compound & symmetry & case & functional & remark & result \\
\hline
KNbS2 & P63/mmc & Br on S's site & DD-RSH-CAM & - & transition level above valence band (+1/0) 0.88 eV; transition level below conduction band (+1/0) 0.48 eV \\
CaAl$_{4}$S$_{7}$ & Pmn2$_{1}$, orthorhombic & sulfur interstitial & r2SCAN with HSE06 band edges & further charges may be stable & transition level above valence band (+2/0) 1.31 eV; transition level below conduction band (+2/0) 3.21 eV; transition level above valence band (0/-2) 2.68 eV; transition level below conduction band (0/-2) 1.84 eV \\